Calculations on ordered Al0.6Ga0.4P0.8As0.2 in #160 with PET-MAD-S 1.6 (machine-learned potential) yield a G_VRH of 46.25 GPa, a VRH Young's modulus of 115.5 GPa, an elastic modulus C11 of 146.6 GPa, an elastic modulus C12 of 45.95 GPa, an elastic modulus C13 of 36.56 GPa and an elastic modulus C33 of 158.5 GPa. With GFN1-xTB (tight binding), we obtain for SnGe11 in P3m1 a G_VRH of 26.38 GPa, a VRH Young's modulus of 70.04 GPa, an elastic modulus C11 of 101.7 GPa, an elastic modulus C12 of 55.42 GPa, an elastic modulus C13 of 42.72 GPa and an elastic modulus C33 of 123.6 GPa. Calculations on rutile (TiO2) with GFN1-xTB (tight binding) yield a G_VRH of 87.84 GPa, a VRH Young's modulus of 219.3 GPa, a ΔE relative to C2/m of 8.28 meV atom⁻¹ and a Poisson's ratio (Hill) of 0.248. Experimentally, TiO2 (P42/mnm) has a shear modulus of 111 GPa (rutile), a Young's modulus of 293 GPa (rutile) and a Poisson's ratio of 0.28 (296 K, purity 99.6%, sample density 4.01 g/cm3). Calculations on ordered Sn0.1Si0.9 in #82 with SevenNet-0 (machine-learned potential) yield a G_VRH of 38.71 GPa, a VRH Young's modulus of 99.84 GPa, an elastic modulus C11 of 125.5 GPa, an elastic modulus C12 of 53.27 GPa, an elastic modulus C13 of 58.33 GPa and an elastic modulus C33 of 120.5 GPa. With EAM (force field), we obtain for Ni in #225 a G_VRH of 83.92 GPa, a VRH Young's modulus of 218.1 GPa, an elastic modulus C11 of 241.1 GPa, an elastic modulus C12 of 151.2 GPa and an elastic modulus C44 of 127.3 GPa. Measurements on Ni (Fm-3m) find a shear modulus of 80 GPa, a Young's modulus of 210 GPa (approximate), a C11 of 250 GPa (298 K), a C12 of 152 GPa (single crystal, 298 K) and a C44 of 124.2 GPa (single crystal, 298 K). Calculations on ordered Zn0.5Cd0.5GeO3 in #146 with MACE-MPA-0 (machine-learned potential) yield a G_VRH of 42.83 GPa, a VRH Young's modulus of 112.0 GPa, an elastic modulus C11 of 277.7 GPa, an elastic modulus C12 of 116.0 GPa, an elastic modulus C13 of 28.67 GPa and an elastic modulus C33 of 105.8 GPa. Calculations on YScN2 in C2/m with PET-OMat-S (machine-learned potential) yield a G_VRH of 126.3 GPa, a VRH Young's modulus of 303.0 GPa, a Poisson's ratio (Hill) of 0.199, a longitudinal sound velocity v_l (polycrystalline) of 8.121 km s⁻¹, a S-wave velocity of the polycrystalline material of 4.977 km s⁻¹ and a Debye temperature Θ_D from the average sound velocity of 692.5 K. With PET-OMAD-S+D3(BJ) (machine-learned potential), we obtain for Ge3Hf3N8 in #174 a G_VRH of 34.55 GPa, a VRH Young's modulus of 95.24 GPa, an elastic modulus C11 of 162.1 GPa, an elastic modulus C12 of 120.3 GPa, an elastic modulus C13 of 83.81 GPa and an elastic modulus C33 of 287.2 GPa. With PET-OMat-S (machine-learned potential), we obtain for Nb3CN2 in #38 a G_VRH of 148.0 GPa, a VRH Young's modulus of 375.8 GPa, a Poisson's ratio (Hill) of 0.269, a longitudinal sound velocity v_l (polycrystalline) of 7.964 km s⁻¹, a S-wave velocity of the polycrystalline material of 4.474 km s⁻¹ and a Debye temperature Θ_D from the average sound velocity of 648.7 K. With GGA-PBE, we obtain for matlockite-type LaOI a G_VRH of 10.22 GPa, a VRH Young's modulus of 24.63 GPa, an elastic modulus C11 of 86.61 GPa, an elastic modulus C12 of 16.98 GPa and an elastic modulus C13 of 2.06 GPa. Calculations on ordered Ba0.5Sr0.5Hf0.5Ti0.5O3 in #25 with GGA-PBEsol yield a G_VRH of 91.06 GPa and a VRH Young's modulus of 227.8 GPa. With PET-MAD-S 1.6 (machine-learned potential), we obtain for InN in #194 a G_VRH of 47.88 GPa, a VRH Young's modulus of 131.4 GPa, an energy difference ΔE with respect to the wurtzite phase of 360.8 meV atom⁻¹ and a Poisson's ratio (Hill) of 0.373. With EAM (force field), we obtain for PdPtNi2 in R-3m a G_VRH of 55.97 GPa, a VRH Young's modulus of 152.0 GPa, an elastic modulus C11 of 270.3 GPa, an elastic modulus C12 of 143.8 GPa, an elastic modulus C13 of 122.3 GPa and an elastic modulus C33 of 282.8 GPa. With PET-OMat-S (machine-learned potential), we obtain for W2MoSi6 in #21 a G_VRH of 128.0 GPa, a VRH Young's modulus of 318.6 GPa, a Poisson's ratio (Hill) of 0.244, a longitudinal sound velocity v_l (polycrystalline) of 6.636 km s⁻¹, a S-wave velocity of the polycrystalline material of 3.861 km s⁻¹ and a Debye temperature Θ_D from the average sound velocity of 534.5 K. With SevenNet-0 (machine-learned potential), we obtain for ErTaC2 in #166 a G_VRH of 100.3 GPa, a VRH Young's modulus of 256.7 GPa, an elastic modulus C11 of 310.6 GPa, an elastic modulus C12 of 106.3 GPa, an elastic modulus C13 of 145.2 GPa and an elastic modulus C33 of 346.6 GPa. Calculations on PbTiO2Se in #123 (at the lattice parameters of PbTiO2S) with MACE-MPA-0 (machine-learned potential) yield a G_VRH of 58.84 GPa, a VRH Young's modulus of 154.2 GPa, an elastic modulus C11 of 268.8 GPa, an elastic modulus C12 of 136.3 GPa, an elastic modulus C13 of 50.74 GPa and an elastic modulus C33 of 227.3 GPa.